When HgCsSbSe3 in No. 63 is calculated with r2SCAN+rVV10, the magnetic moment is 0.0 μB/atom.